{"formula": "MnN₂", "sg": "P4̄m2", "xc": "r²SCAN", "density [g/cm³]": 3.65, "energy above competing phases [meV/atom]": 961, "cohesive energy [eV/atom]": 3.70, "states at Fermi level [per eV per atom]": 0.29}
{"formula": "CoAg₄S₃", "sg": "Pc", "xc": "r2SCAN+rVV10", "volume [Å³/atom]": 17.8}
{"formula": "WP", "sg": "I4₁md", "xc": "the RPA on formation and cohesion (on r2SCAN's orbitals)", "formation energy by the RPA [eV per atom]": -0.37, "cohesive energy by the RPA [eV per atom]": 6.26}
{"formula": "SnV₂C MAX phase", "xc": "r²SCAN", "remark": "the magnetic order is undecided", "magnetic moment [μB/atom]": 0.00}
{"formula": "Nb₂TaO₅", "sg": "P1", "xc": "r²SCAN", "formation energy [eV/atom]": -2.72}
{"formula": "Mn₂SmGe₂", "sg": "I4/mmm", "xc": "r²SCAN", "shear modulus [GPa]": 55, "Young's modulus [GPa]": 135}
{"formula": "β-B₂O₃", "sg": "Cmc2₁", "xc": "r²SCAN", "change of the gap with temperature near 300 K at a fixed lattice, with r2SCAN's phonons [meV/K]": -0.546}
{"formula": "IrZrYO₆", "sg": "P2/c", "xc": "r²SCAN", "density [g/cm³]": 7.25, "energy above competing phases [meV/atom]": 69, "cohesive energy [eV/atom]": 6.37}
{"formula": "K2AgCuF6", "sg": "P21/c", "xc": "r2SCAN+U+rVV10", "largest atomic moment [μB]": 0.80, "magnetisation [T]": 0.00, "lead of parallel spins over the best other order [meV per magnetic atom]": -52}
{"formula": "Ti₆Ge", "sg": "P2₁/m", "xc": "r²SCAN", "volume [Å³/atom]": 16.6}
{"formula": "CuInO(AsO4)", "sg": "P21/c", "xc": "r2SCAN+rVV10", "remark": "the magnetic order is undecided", "largest atomic moment [μB]": 0.70, "magnetisation [T]": 0.12, "lead of parallel spins over the best other order [meV per magnetic atom]": 0.0}
{"formula": "MgZn2Be2Te5", "sg": "P3m1", "xc": "r2SCAN+rVV10", "calculated band gap [eV]": 1.19}
{"formula": "xenotime YPO4", "sg": "I41/amd", "xc": "r2SCAN+rVV10", "shear modulus [GPa]": 66, "Young's modulus [GPa]": 174}
{"formula": "ScS₂", "sg": "Pnma", "xc": "r²SCAN", "magnetic moment [μB/atom]": 0.00}
{"formula": "orthorhombic PdGe", "xc": "r²SCAN", "shear modulus [GPa]": 53, "Young's modulus [GPa]": 141}
{"formula": "Cu4GeO4", "sg": "Pcca", "xc": "r²SCAN", "density [g/cm³]": 6.49, "energy above competing phases [meV/atom]": 64, "cohesive energy [eV/atom]": 4.31}
{"formula": "MoAl₂O₆", "sg": "P2₁/c", "xc": "r2SCAN+rVV10", "density [g/cm³]": 4.56, "energy above competing phases [meV/atom]": 33, "cohesive energy [eV/atom]": 6.17}
{"formula": "In₇Si", "sg": "R3m", "xc": "r²SCAN", "density [g/cm³]": 6.84, "cohesive energy [eV/atom]": 2.53, "states at Fermi level [per eV per atom]": 0.46}
{"formula": "Ti₃HfN", "sg": "Pmn2₁", "xc": "r²SCAN", "volume [Å³/atom]": 15.6}
{"formula": "YZn2MoO6", "sg": "R-3m", "xc": "r²SCAN", "remark": "the magnetic order is undecided", "magnetic moment [μB/atom]": 0.10}
{"formula": "Cr₂VP₃", "sg": "P6₃/mcm", "case": "double counting: fixed, bands: pbesol, kelvin: 600", "xc": "PBEsol+DMFT at 600 K with a fixed double counting", "magnetic ions' share of the states at the poorer edge of the gap by DMFT, taken as 0 if there is no gap or a wide band sets it [%]": 0.00}
{"formula": "BiLiSe₂", "sg": "R3̄m", "xc": "r2SCAN+rVV10", "bulk modulus [GPa]": 43}
{"formula": "Y2GaP3", "sg": "P3m1", "xc": "r2SCAN+rVV10", "magnetic moment [μB/atom]": 0.00}
{"formula": "MoBO3", "sg": "R-3c", "xc": "r²SCAN", "magnetic moment [μB/atom]": 0.00}
{"formula": "SnAlInO₄", "sg": "P4/nmm", "xc": "r2SCAN+rVV10", "formation energy [eV/atom]": -2.07}
{"formula": "Sn₂HfO₆", "sg": "Cmmm", "xc": "r2SCAN+rVV10", "magnetic moment [μB/atom]": 0.00}
{"formula": "ZrV2S5", "sg": "P-1", "xc": "r2SCAN+rVV10", "formation energy [eV/atom]": -1.41}
{"formula": "MoCdTe₂", "sg": "Cm", "xc": "r2SCAN+rVV10", "density [g/cm³]": 6.03, "energy above competing phases [meV/atom]": 90, "cohesive energy [eV/atom]": 3.38, "states at Fermi level [per eV per atom]": 0.27}
{"formula": "LuMgTiH7", "sg": "P-3", "xc": "r2SCAN+rVV10", "remark": "the magnetic order is undecided", "largest atomic moment [μB]": 0.78, "magnetisation [T]": 0.07, "size of the spin polarisation at Fermi level [%]": 1, "lead of parallel spins over the best other order [meV per magnetic atom]": 0.0}
{"formula": "CoWO₆B", "sg": "P1̄", "xc": "r2SCAN+U", "formation energy [eV/atom]": -1.93}
{"formula": "Bi₂AgTe₄", "sg": "R3̄m", "xc": "r2SCAN+rVV10", "calculated band gap [eV]": 0.00}
{"formula": "PmPb₃NaO₅", "sg": "Pmma", "xc": "r²SCAN", "remark": "4f moments left out", "magnetic moment [μB/atom]": 0.00}